Cr6FeCoB4 [Amm2] | DFT (PBEsol) | avg. distance from Co to its 15 NNs: 2.479 Å